DFT results

When rubidium lead trichloride (No. 38) is calculated with r²SCAN+rVV10, the magnetic moment is 0.00 Bohr magnetons per atom.
We ran r²SCAN+rVV10 on DyLiK2Br6 (No. 146) (remark: 4f moments left out) and found that its magnetic moment is 0.00 Bohr magnetons per atom.
When WMgSi2 (No. 123) is calculated with r²SCAN, the magnetic moment is 0.00 Bohr magnetons per atom.
We ran r²SCAN on Pd4Mn2MgSb (No. 123) and found that its magnetic moment is 0.00 Bohr magnetons per atom.